Computed values

Calculations on a near-interface dangling-bond defect on a C atom bonded to three Si atoms, in SiO<sub>2</sub> on the polar (0001)/(000-1) surfaces of 4H-SiC (0.8 Å into the 4H-SiC from interface 2, the C face, (000-1), of 4H-SiC against SiO2, total charge 0, reaction: C-F + H2O → C-OH + HF) with HSE06 hybrid DFT (remark: one path at one site in one model; not checked against measurements) yield an energy of the transition state relative to the neutral passivated site alone and H2O in the gas of 3.73 eV and an energy of the final state relative to the neutral passivated site alone and H2O in the gas of -0.15 eV.